Calculated properties

formula & space group & case & theory & remark & result \\
\hline
5-fold site on the ScF3(100) surface & - & reaction Sc(NMe2)2* + F* + HNMe2(g) → Sc(NMe2)3* + HF(g) at a top Sc atom (originally bonded to 5 F), 1.62 nm² cell & ωB97M-V//r2SCAN+rVV10 & not checked against measurements; a state may be metastable; includes a rearrangement of the surface & reaction energy of the ligand's uptake 1.68 eV \\
ferroelectric orthorhombic hafnium(IV) oxide & - & H–Sr complex (H_i–Sr_Hf), charge 0, spin 1/2, about C1 symmetry, nucleus: Sr with 7 O at 2.32 to 2.49 Å and 1 H at 2.41 Å, part of the defect, 2.32 Å from the atom with the most spin & DD-PBE0 on HSE06 geometries & this charge is never the stable one; the electron may be partly the host's own & quadrupole coupling eQVzz/h of ⁸⁷Sr -71.3 MHz; net spin on the atom (in its Voronoi cell) 0.023 electrons \\
Ir3 cluster adsorbed on the clean (-111) surface of monoclinic ZrO2 & - & lowest form found, unreacted with the surface & r2SCAN+rVV10 & this method missed its lab check; rests on an intact structure that is metastable against reacting with the surface & binding energy per atom against isolated adatoms (positive if bound) 1.60 eV; energy to detach one atom as an isolated adatom 2.56 eV; energy per atom relative to the bulk metal 2.87 eV; binding energy per atom against free atoms (positive if bound) 4.71 eV \\
amorphous In-Ga-Zn-O (In:Ga:Zn = 5:1:3) & - & O atom (bonded to 1 In, 1 Ga and 1 Zn at 1.83 to 2.13 Å), defect-free, quenched sample 5 & r2SCAN with semicore states & such values missed their lab check; a learned potential made the glass & quadrupole coupling C_Q of ¹⁷O 4.35 MHz \\
hydroxylated α-Al2O3(0001) (15.3 bridging OH/nm²) & - & ordered monolayer of the aminosilane C16H34F3NSi (O-H* + R-SiMe2(NMe2) → O-SiMe2R* + HNMe2, R = 12,12,12-trifluorododecyl), 2.04 molecules per nm², 2 per cell & r2SCAN+rVV10 on rev-vdW-DF2 geometries & not checked against measurements & reaction energy per molecule (from the uncoated surface and the gas, negative if favourable) -1.19 eV \\
amorphous Ru36Si54N10 & - & melt-quenched & r2SCAN on PBEsol geometries & a learned potential made the glass & rough share of the projected density of states at the Fermi level (on Ru) 86 %; rough share of the projected density of states at the Fermi level (on Si) 12 %; rough share of the projected density of states at the Fermi level (on N) 2 % \\
Cu (copper) & Fm-3m & substitutional Ni-F pair (both on Cu sites), 108-site supercell, 3.99 Å apart, on lattice sites 3.57 Å apart, sharing no host neighbours & RPBE on rescaled r2SCAN geometries & the same calculation in r2SCAN missed its lab check on indium's pairs in Cu and Ag & binding energy (positive if they attract) -0.006 eV \\
Bi monomer on Hf(0001) & - & - & transition-state theory on RPBE with PBEsol's prefactor & the same calculation in r2SCAN+rVV10 missed its lab check on barriers; the slab's magnetism may be an artefact & rate per path of hopping in the easiest direction (25 °C) 6.4e+09 s⁻¹; rate per path of hopping in the easiest direction (100 °C) 1.8e+10 s⁻¹ \\
amorphous In-Ga mixed oxide with a molar In-to-Ga ratio of 1:5 & - & O atom (bonded to 1 In and 2 Ga; 2.77 Å from the defect) at interstitial H (charge -1; as H on metal; nearest metals Ga at 1.5 Å, Ga at 2.2 Å, Ga at 2.6 Å, Ga at 3.2 Å and Ga at 3.3 Å) & LAK on r2SCAN geometries & such values missed their lab check; a learned potential made the glass; usually not the lowest form at this charge & quadrupole coupling C_Q of ¹⁷O 4.50 MHz \\
amorphous Ga-Zn mixed oxide with a molar Ga-to-Zn ratio of 1:1 & - & O atom (bonded to 1 Ga and 3 Zn; 3.17 Å from the defect) at an O vacancy (charge +2; the missing O was bonded to 2 Ga and 1 Zn; nearest metals Ga at 2.0 Å, Ga at 2.1 Å, Zn at 2.5 Å, Ga at 3.3 Å and Ga at 3.4 Å) & HSE06 on r2SCAN geometries & such values missed their lab check; a learned potential made the glass & quadrupole coupling C_Q of ¹⁷O -3.80 MHz \\
hafnon (hafnium(IV) silicate) & - & Y–Y complex (Y_Hf–Y_Hf), in its lowest form at each charge & HSEsol & not checked against measurements & relaxation volume (charge 0) 17.8 Å³ \\
OH-terminated α-cristobalite SiO2(101) with 4.9 single Si-OH groups per nm² & - & band of the rock of CH2 bonded to two C (the highest in wavenumber of 5 such; one mode per cell) at the reacting site after the step O-H* + Ir(EtCp)(cod) → O-Ir(cod)* + EtCpH (cod = 1,5-cyclooctadiene), 1.6 nm² cell & rev-vdW-DF2 & such values missed their lab check in r2SCAN+rVV10; the product may have lower forms & harmonic wavenumber 1061 cm-1 \\
diamond-cubic Ge & Fd-3m & C on Ge's site next to C on Ge's site, net spin 0 μB at charge -2 and 1 μB at charge -3, in a metastable form at charge -2 & hybrid DFT (HSE06) & the pair isn't bound at some charges; other motions may carry the capture; such barriers missed their lab check, and real ones can be far lower & Marcus capture barrier (hole capture at charge -3) 0.49 eV \\
amorphous In-Ga-Zn oxide (In:Ga:Zn = 3:1:2) & - & Zn atom (bonded to 3 O and 1 H; to 4 O without the defect; 1.88 Å from the defect) at an O vacancy holding two H (charge +2; as one H on metal and a hydroxyl; the missing O was bonded to 1 In and 2 Zn; nearest metals Zn at 1.9 Å, Zn at 2.0 Å, In at 2.1 Å, In at 3.3 Å and Ga at 3.4 Å) & LAK on r2SCAN geometries & such values missed their lab check; a learned potential made the glass & quadrupole coupling C_Q of ⁶⁷Zn 19.0 MHz \\
AlAs (F-43m) at 6.25% C occupancy of the As site (1.4×10²¹ C atoms per cm³) & - & periodic array of neutral dopants, at the undoped r2SCAN lattice, no spin-orbit coupling & DFT (r2SCAN) & the same calculation in HSE06 missed its lab check & optical effective mass (undoped host with as many holes in rigid bands) 0.578 m_e; unscreened plasma energy (undoped host with as many holes in rigid bands) 1.80 eV \\
SiH3SiH2SiH2 adsorbed on Co/Si-terminated CoSi(100) precovered with 0.6 iPr-dad per nm² & - & 1.56 nm² cell, iPr-dad: 1,4-diisopropyl-1,4-diazabutadiene & rev-vdW-DF2 & an adsorbed state may be short-lived & shortest bond from adsorbate Si to surface Co 2.26 Å; shortest bond from adsorbate Si to surface Si 2.44 Å; shortest bond from adsorbate H to surface Co 1.53 Å; longest Si-H bond length within the adsorbate 1.83 Å; longest Si-Si bond length within the adsorbate 2.65 Å \\
SiH3SiH2/Si-terminated NbSi2(10-12) with an F precoverage of 16.3 nm⁻² & - & 1.53 nm² cell & rev-vdW-DF2 & the surface itself rearranges; an adsorbed state may be short-lived; the layer has a lower arrangement that the search missed; may include a further rebuilding of the surface & net Bader charge on the adsorbate 0.38 e; work function change on adsorption -0.22 eV; highest harmonic wavenumber of the adsorbate 2208 cm-1 \\
Ta(CH3)3Cl2 adsorbed on Si-terminated TaSi2(10-12) precovered with 11.8 Si per nm² & - & 1.53 nm² cell & RPBE//rev-vdW-DF2 & the same calculation in rev-vdW-DF2 missed its lab check on clean surfaces & adsorption energy (negative if bound) 0.52 eV; change in adsorption energy from the clean surface (positive if weaker) -0.35 eV \\
amorphous In-Ga-Zn oxide (In:Ga:Zn = 3:2:1) & - & O atom (bonded to 3 In and 2 Zn; to 3 In and 1 Zn without the defect; 3.96 Å from the defect) at an O vacancy holding one H (charge -1; as H on metal; the missing O was bonded to 1 In, 2 Ga and 1 Zn; nearest metals Ga at 1.8 Å, In at 1.9 Å, Ga at 2.3 Å, Zn at 2.3 Å and Ga at 3.5 Å) & DFT (r2SCAN) & not checked against measurements; a learned potential made the glass; metals trap two of the electrons, and in HSE06 such forms are almost never as stable as charge +1; without the cell's charged background, about 0.2 eV higher per unit of positive charge; with the core hole its sign may differ & initial-state O 1s binding-energy shift (relative to its element's mean in the defect-free film) -0.27 eV; initial-state O 1s binding-energy shift (relative to the same atom without the defect) 0.02 eV \\
the reaction SiH4* + Cl* → SiH3* + HCl* on Ni/Si-terminated NiSi(111) precovered with 6.9 Cl per nm² & - & 1.16 nm² cell & harmonic transition-state theory on rev-vdW-DF2 & this method missed its lab check on clean surfaces' barriers; the surface itself rearranges; DFT didn't follow the whole path & log10 of the backward rate constant in s⁻¹ (300 °C, per site at unit coverages) 1.4 \\
amorphous In-Zn mixed oxide with a molar In-to-Zn ratio of 5:1 & - & O atom (of a hydroxyl; neighbours Zn at 2.07 Å (which has 4 O), In at 2.14 Å (5 O); H at 0.994 Å; 0.99 Å from the defect) at interstitial H (charge -1; as a hydroxyl; nearest metals Zn at 2.5 Å, In at 2.6 Å, In at 2.9 Å, In at 2.9 Å and In at 3.0 Å) & r2SCAN ΔSCF & a learned potential made the glass; it may ionize in a larger cell; metals trap two of the electrons, and in HSE06 such forms are almost never as stable as charge +1; without the cell's charged background, about 0.2 eV higher per unit of positive charge & core-level O 1s binding-energy shift (relative to its element's mean in the defect-free film) 0.88 eV \\
BN & F-43m & Co on B's site, charge 0, spin 1, about Cs symmetry, nucleus: N with 3 B at 1.51 to 1.55 Å and 1 Co at 1.77 Å, 1.77 Å from the atom with the most spin & PBEsol on HSE06 geometries & - & isotropic ¹⁴N hyperfine coupling a 1.36 MHz; axial ¹⁴N hyperfine coupling b (A∥ = a + 2b) -1.52 MHz; net spin on the atom (in its Voronoi cell) 0.073 electrons \\
crystalline InGaZnO4 (R3m) at a substitutional Y doping level of 1.4×10²¹/cm³ (Ga-site fraction 11.1%) & - & crystal with Ga and Zn in separate layers, periodic array of neutral dopants, at the undoped r2SCAN lattice, no spin-orbit coupling & HSE06 on r2SCAN geometries & not checked against measurements & shift of the valence band edge on doping (aligned at the host's cores) 0.022 eV; spectral weight kept by the valence band edge 97 %; share of the valence band edge on Y 0.3 %; shift of the conduction band edge on doping (aligned at the host's cores) 0.126 eV; spectral weight kept by the conduction band edge 94 %; share of the conduction band edge on Y 1.3 % \\
2H-aluminium nitride & - & C on the Al site, net spin 1 μB at charge 0 and 0 μB at charge -1 & hybrid DFT (HSE06) & such values missed their lab check & relaxation energy (charge 0, from the geometry of charge -1) 1.67 eV; Huang Rhys factor (charge 0, from the geometry of charge -1) 33; effective phonon energy (charge 0, along the 0/-1 configuration coordinate) 48 meV; relaxation energy (charge -1, from the geometry of charge 0) 1.53 eV; Huang Rhys factor (charge -1, from the geometry of charge 0) 19; effective phonon energy (charge -1, along the 0/-1 configuration coordinate) 77 meV \\
hydrogen interstitial (H_i) in the vicinity of the monolayer MoS2/a-SiO2 interface & - & 0.4 Å into the monolayer MoS2 from interface 2, bonded to 1 O at charge +1, bonded to 1 S at charge -1, Fermi level at the VBM of monolayer MoS2, against H2 molecules & HSE06+D3(BJ) & one site in one model; not checked against measurements & formation energy (charge 0) 1.45 eV \\
gas-phase addition MoOCl4 + SiH3N(CH3)2 → Mo(N(CH3)2)(SiH3O)Cl4 & - & - & PW6B95-D3(BJ)//ωB97X-D3(BJ) & not checked against measurements & activation enthalpy at 298 K (from separated reactants, singlet path) 56.6 kJ/mol \\
Al(CH3CH(CH2)CH3)2Cl adsorbed on Al/Cu-terminated η2-CuAl(001) (axes b < c < a) & - & - & optB88-vdW//rev-vdW-DF2 & the same calculation in rev-vdW-DF2 missed its lab check on binding energies & harmonic free energy of adsorption at 10 Pa (200 °C) -0.70 eV; harmonic free energy of adsorption at 10 Pa (300 °C) -0.40 eV; harmonic free energy of adsorption at 10 Pa (400 °C) -0.10 eV \\
the reaction PH2* → PH* + H* on Al/Ru-terminated RuAl(110) & - & - & optB88-vdW//rev-vdW-DF2 & the same calculation in rev-vdW-DF2 missed its lab check; the saddle is mainly another motion than the bond's breaking & activation barrier from the adsorbed reactant 0.45 eV \\
TaC (tantalum(IV) carbide) & Fm-3m & self-supporting film (orientation (111), thickness 1.16 nm), 9 atomic layers, both faces Ta-terminated & RPBE on rescaled r2SCAN geometries & this method missed its lab check on elements' work functions & work function 4.59 eV \\
Zr substituting for one Ti atom at a depth of 4.2 Å in Al-terminated γ-TiAl(110) & - & indices of the four-atom cell & r2SCAN+rVV10 on rescaled rev-vdW-DF2 geometries & the same calculation in rev-vdW-DF2 missed its lab check on pure metals; the slab may have a lower magnetic state & substitution energy (Zr taken from solid Zr, Ti returned to solid Ti) 0.12 eV \\
germanium-doped Zn2SnO4 (P4122) with Ge substituting on 6.25% of Sn sites (7.7×10²⁰ cm⁻³) & - & periodic array of neutral dopants, at the undoped r2SCAN lattice, no spin-orbit coupling & TASK on r2SCAN geometries & not checked against measurements & dopant scattering potential for electrons (rms matrix element times cell volume, between states 0.63 Å⁻¹ apart and 1.11 eV from the band edge) 18 eV Å³ \\
gaseous Si(nPr)Cl2 & - & name: dichloro(propyl)silicon & binary-encounter-Bethe (BEB) theory on G0W0 levels//ωB97X-D3(BJ) & not checked against measurements & electron energy at the peak of the ionization cross section 68 eV \\